DFT results

We ran r²SCAN on BaPuO3 [No. 62] and found that its elongation of the equilibrium shape is 1.01, its flatness of the equilibrium shape is 1.01, its share of the equilibrium shape on its main form of face is 38 %, its mean surface energy of the equilibrium shape is 0.921 J/m², its formation energy of a 5 nm particle is -3.215 eV per atom and its sphericity of the equilibrium shape is 0.93.
We ran HSE06+D3 on Bi2Ti4O11 [No. 12] and found that its magnetic moment is 0.00 μB per atom.